formula	case	theory	remark	harmonic vibrational frequency [cm⁻¹]
a-SiO₂ surface at a coverage of 4.1 OH/nm²	band of the Si-O stretch of OH bonded to Hf and Si (one mode per cell) at the reacting site after the step O-H* + O-Hf(OH)3* → (O)2Hf(OH)2* + H2O (earlier: HfCl4 binds at O-H and loses Cl as HCl, then H2O replaces the grafted group's Cl with OH, releasing HCl (three times)), supercell cross-section 1.5 nm²	rev-vdW-DF2	such values missed their lab check in r2SCAN+rVV10; one small patch, and a learned potential made the glass; the product may have lower forms	839